Computed values

GGA-PBEsol gives the (100) surface of Ge2Si (Imma) (5.9 Å film, hydrogen-capped) a surface energy γ relative to the bulk crystal and gas-phase H2 of 0.294 J m⁻².
GGA-PBEsol predicts that a 4H-SiC(10-10) slab (slab thickness 10.7 Å, H-passivated) has a surface energy γ relative to the bulk crystal and gas-phase H2 of -0.017 J m⁻².
LDA predicts that a trigonal SnGe3(11-20) slab (P3m1, No. 156) (slab thickness 4.2 Å, H-passivated) has a surface energy γ relative to the bulk crystal and gas-phase H2 of 0.185 J m⁻².
LDA predicts that an orthorhombic SnSi2Ge3(010) slab (Imm2, No. 44) (slab thickness 6.1 Å, H-passivated) (remark: doubtful: it includes the strain energy of another functional's geometry) has a surface energy γ relative to the bulk crystal and gas-phase H2 of 0.085 J m⁻².
PET-MAD-S 1.6 (machine-learned potential) gives the (100) surface of SnGe (Pmna) (6.4 Å film, hydrogen-capped) a surface energy γ relative to the bulk crystal and gas-phase H2 of 0.453 J m⁻².
GGA-PBEsol predicts that an orthorhombic SiGe(001) slab (Pmma, No. 51) (slab thickness 16.8 Å, H-passivated) (remark: doubtful: it includes the strain energy of another functional's geometry) has a surface energy γ relative to the bulk crystal and gas-phase H2 of 0.572 J m⁻².
SevenNet-l3i5 (machine-learned potential) gives the (11-20) surface of Si3Ge2Sn (P3m1) (8.1 Å film, hydrogen-capped) a surface energy γ relative to the bulk crystal and gas-phase H2 of 0.318 J m⁻².
PET-OMAD-S (machine-learned potential) predicts that the (111) surface of diamond-cubic Ge (Fd-3m) (13.1 Å film, hydrogen-capped) has a surface energy γ relative to the bulk crystal and gas-phase H2 of 0.279 J m⁻².